{"formula": "TiCuLiBr6", "sg": "P1, triclinic", "xc": "HSEsol", "atomic volume [A^3/atom]": 25}
{"formula": "scheelite-type ThGeO4", "xc": "r2SCAN+rVV10", "ΔHf [eV atom⁻¹]": -3.1}
{"formula": "TlKCl2", "sg": "P4/mmm, tetragonal", "case": "gap: HSE06, wavelength: 589, thickness: 500", "xc": "an independent-particle absorption spectrum (r2SCAN+rVV10, shifted to HSE06's gap)", "theoretical absorption onset relative to the band gap [eV]": 0.04, "difference in optical absorption threshold between polarizations [eV]": 0.66, "abs. coeff. (589 nm) [per μm]": 0.00, "photovoltaic efficiency limit for an absorber thickness of 500 nm [%]": 1.5, "νd": 17.7}
{"formula": "BiY3O4I4", "sg": "P4mm, tetragonal", "xc": "r2SCAN+rVV10", "bulk modulus B [GPa]": 37}